Computed values

Task: estimate the DFT (r2SCAN) result for substitutional vanadium on the Al site in α-Al2O3 (space group R-3c, No. 167) (in the q = +2 charge state).
Answer: on-site force constant of V along the softest direction 28.7 eV/Å², on-site force constant of V along the intermediate principal axis 35.3 eV/Å² and maximum principal value of the onsite force-constant tensor Φii of the vanadium atom 35.3 eV/Å²